Within mBEEF, a neutral H interstitial in Ag2PO4 (I4/mmm) (28-atom cell) is found to have a density of states within about 0.4 eV of the Fermi energy of 0.336 states/eV per atom.

Neutral V_Ir (site 1 of 3) in tetragonal strontium magnesium iridium germanide (Sr2MgIr4Ge3) (P-4m2) (30 atoms per supercell) was studied in HSE06, where its density of states within about 0.4 eV of the Fermi energy equals 0.347 states/eV per atom.

La_Ba in monoclinic intermetallic BaSrCa2Cu (P2/m) (sublattice concentration 1/6) was studied in HSE06, where its density of states within about 0.4 eV of the Fermi energy equals 0.876 states/eV per atom.

Within r²SCAN+SOC, tetragonal palladium mercury selenide (Pd5HgSe) (P4/mmm) is found to have a density of states within about 0.4 eV of the Fermi energy of 0.365 states/eV per atom.

InAl2NAs2 (Cm) was studied in HSE06, where its density of states within about 0.4 eV of the Fermi energy equals 0.032 states/eV per atom.

Within rVV10, monoclinic ordered Hf0.5Zr0.5NbSe3Te (Pm) is found to have a density of states within about 0.4 eV of the Fermi energy of 0.535 states/eV per atom, a Hill-averaged shear modulus GH of 23.86 GPa, a VRH-averaged elastic modulus E of 59.11 GPa, a maximum phonon frequency at Γ (simulation cell) of 262.0 cm^-1, an enthalpy of mixing ΔH_mix from the Pm end members HfNbSe3Te and ZrNbSe3Te of 2.143 meV/atom and a Poisson's ratio νH in the Hill approximation of 0.239.

P_C in cubic hafnium ruthenium carbide (HfRu3C) (Pm-3m) (sublattice concentration 1/8) was studied in PBEsol, where its density of states within about 0.4 eV of the Fermi energy equals 0.341 states/eV per atom.

Within HISS, orthorhombic intermetallic LaIrPtGa2 (Cmme) is found to have a density of states within about 0.4 eV of the Fermi energy of 0.370 states/eV per atom.